Calculations on strontium hydride iodide (P4/nmm, #129) with r²SCAN+rVV10 yield a density of 4.61 g/cm³, an energy above competing phases of -45 meV/atom and a cohesive energy of 3.30 eV/atom. In the lab, it shows a density of 4.43 g/cm³ (PbClF type, 298 K).

Calculations on a (112) slab of Sc4IrAl3 (Pmmm, #47) with DFT (r2SCAN) yield a surface energy of 1.43 J/m².

Calculations on Hf3Ni4As4 (Immm, #71) (double counting: fixed, bands: pbesol, kelvin: 600) with PBEsol+DMFT at 600 K with a fixed double counting, paramagnetic yield a paramagnet's gap by DMFT of 0.0 eV, a mass enhancement by DMFT of 1.12, an electronic heat capacity coefficient γ by DMFT, per formula unit of 10.9 mJ/(mol K²), a paramagnet's largest lasting local moment along one axis by DMFT of 0.04 μB and a largest instantaneous local moment along one axis by DMFT of 0.97 μB.

Calculations on TmNiAl2 (Cmcm) with DFT (r2SCAN) yield a shear modulus of 67 GPa and a Young's modulus of 167 GPa.

Calculations on a (111) slab of zinc-blende manganese telluride with r²SCAN+rVV10 (remark: may be polar) yield a surface energy of 0.58 J/m².

With DFT (r2SCAN), we obtain for Fe4Ni5Zn (Pmmm) a bulk modulus of 188 GPa.

Calculations on Sc2IrO6 (P42/mnm) with r²SCAN+DMFT at 600 K, paramagnetic yield an instantaneous local moment by DMFT of 2.342 μB, a lasting local moment by DMFT of 1.95 μB and a paramagnet's gap by DMFT of 0.0 eV.

With derived from AFQMC on cohesion (with the RPA's size correction), we obtain for Rb2TeS4 (C2, #5) a correlation contribution to the cohesive energy of 1.50 eV per atom.

Calculations on calcium polonide (Fm-3m, #225) with DFT (r2SCAN) yield an energy of formation of -1.65 eV per atom.

With the RPA on formation and cohesion (on r²SCAN's orbitals), we obtain for InAl(BO3)2 (R-3, #148) a cohesive energy by the RPA of 5.84 eV per atom.

With DFT (r2SCAN), we obtain for monoclinic LiYO2 a density of 4.10 g/cm³, an energy above competing phases of 15 meV/atom and a cohesive energy of 6.00 eV/atom. In the lab, LiYO2 (phase not stated) shows a density of 4.12 g/cm³.

With r²SCAN+rVV10, we obtain for sodium perrhenate (P21/c, #14) a density of 5.04 g/cm³, an energy above competing phases of 21 meV/atom and a cohesive energy of 5.40 eV/atom. When NaReO4 (I41/a) is measured, the density is 5.39 g/cm³ (298 K).

Calculations on Sr2NiCu (P63/mmc, #194) with rev-vdW-DF2 yield a volume of 29.8 Å³ per atom.

Calculations on CaMg2 (P63/mmc) with DFT (r2SCAN) yield a net moment of 0.00 μB per atom.

Calculations on ZrIrAl5 (P4/mmm, #123) with DFT (r2SCAN) yield a density of 5.84 g/cm³, an energy above competing phases of 20 meV/atom, a cohesive energy of 5.09 eV/atom and a states at Fermi level of 0.31 per eV per atom.

Calculations on AgMgPO4 (Cmcm) with DFT (r2SCAN) yield a bulk modulus of 114 GPa.